Calculated properties

r2SCAN+rVV10 predicts that a free-standing (101) film of 6 cation layers cut from rutile (P42/mnm) GeO2 (2×1 cell, with 2 × (O replaced by 2 F) on each face per 46 Å² cell) (remark: not checked against measurements) has a mean cation–fluorine bond length for 1-fold coordinated surface fluorine of 1.71 angstrom, a ⟨q_Bader⟩ for surface F coordinated by 1 cation of -0.68 e, a mean bond distance from surface F to its 2 nearest-neighbor cations of 1.92 angstrom, an average Bader charge of 2-fold coordinated surface F of -0.74 e, a mean bond distance from surface O to its 2 nearest-neighbor cations of 1.78 angstrom and an average Bader charge of 2-fold coordinated surface O of -1.19 e.